compound, symmetry, theory, result
monoclinic K2CuH2F8, "P21/c, #14", DFT (r2SCAN), 44 component of the elastic stiffness tensor in Voigt notation 11.0 GPa; 55 component of the elastic stiffness tensor in Voigt notation 12.9 GPa; 66 component of the elastic stiffness tensor in Voigt notation 15.9 GPa; 15 component of the elastic stiffness tensor in Voigt notation 1.9 GPa; 25 component of the elastic stiffness tensor in Voigt notation 4.3 GPa; 35 component of the elastic stiffness tensor in Voigt notation -4.6 GPa
tetragonal PuSn2, "I41/amd, #141", DFT (r2SCAN), per-atom electron population of the occupied Pu(6d) states 2.6; occupied Pu 6d band centre relative to E_F -3.06 eV; per-atom electron population of the occupied Pu(5f) states 5.5; occupied Pu 5f band centre relative to E_F -0.89 eV; per-atom electron population of the occupied Sn(5s) states 1.3; occupied Sn 5s band centre relative to E_F -7.09 eV
trigonal HoCrTeO6, "P-31c, #163", r²SCAN+U, mean Bader atomic volume of holmium 13.4 Å^3; mean Bader atomic volume of chromium 7.7 Å^3; mean Bader atomic volume of tellurium 8.4 Å^3; mean Bader atomic volume of oxygen 13.3 Å^3
La4IrTe2Se, P2/m, r²SCAN+rVV10, CIELAB lightness 61; colour parameter a* -3; b* (CIELAB color) -9; chroma (C*_ab) 10